DFT results

Ni<sub>3</sub>Au<sub>3</sub>Te<sub>8</sub> in R-3m, arsenic replacing gold (As<sub>Au</sub>) (4-fold site), 1-in-6 replacement | DFT-LDA | density of states within about 0.4 eV of the Fermi level 0.627 states/eV per atom
Hf<sub>3</sub>TaS<sub>4</sub>Se<sub>4</sub> in Cm | rev-vdW-DF2 | density of states within about 0.4 eV of the Fermi level 0.285 states/eV per atom